First-principles data

Au5Cu intermetallic [#38], (010) face, 5.7 Å thick film; DFT-PBEsol; E_surf 1.1 J/m2
palladium gallium oxide PdGaO2 [#166], (11-20) face, 13.2 Å thick film; DFT (r2SCAN); mean NN distance 1.951 Å; vertical distance between the film's topmost and bottommost nuclei 11.80 Å; minimum atomic pair distance r_min 1.829 Å
copper silicide Cu3Si2 [#166], (10-11) face, 9.3 Å thick film; HISS; calculated bandgap 0.0 eV
CrCo5 intermetallic [#8], (010) face, 4.9 Å thick film; optB88-vdW (remark: doubtful); net magnetization 1.1 μB/atom